Calculated properties

Formula & Space group & System & Method & Remark & Result \\
\hline
gamma-MgAgSb & - & - & PET-OMAD-S (machine-learned potential) & without LO-TO splitting & top zone-centre optical mode 178 cm⁻¹ \\
Si₂GeSn & Pmm2 & (001)-plane biaxial strain: +0.75% & PET-OMAD-S (machine-learned potential) & - & energy relative to the unstrained structure 0.808 meV per atom; average in-plane normal stress (+ tensile, − compressive) 0.732 GPa \\
cubic Cs₂AgSbCl₆ & - & +3.6% biaxial strain in (111), no Poisson relaxation & r2SCAN & - & calculated VBM–CBM gap 1.72 eV \\
NaAlGa & P4/nmm & - & PBEsol & - & near-Fermi-level density of states (DOS, window half-width ≈ 0.2 eV) 0.381 states/eV per atom; ħω_p (directional average) 5.083 eV; free-carrier plasma energy in the ab plane 5.745 eV; intraband plasma energy for polarisation parallel to the c axis 3.392 eV; orientationally averaged ρλ figure of merit 15.52 10⁻¹⁶ Ω m²; bulk resistivity × MFP, basal plane 12.82 10⁻¹⁶ Ω m² \\
HfZr₂N₃ & I4/mmm & - & PBEsol & - & K_0 274 GPa \\
Cs₂NiF₆ & Fm-3m & - & PBE & - & calculated VBM–CBM gap 1.75 eV \\
vacancy-ordered double perovskite Cs₂HfI₆ & - & - & PBEsol & - & VRH shear modulus G 6.02 GPa; E_VRH 15.25 GPa; second-order elastic constant C11 16.34 GPa; second-order elastic constant C12 8.16 GPa; second-order elastic constant C44 7.81 GPa \\
YTl & Pm-3m & in the MgTl lattice & PBEsol & - & near-Fermi-level density of states (DOS, window half-width ≈ 0.2 eV) 0.566 states/eV per atom; Fermi-surface average of v_F 3.168 10⁵ m/s \\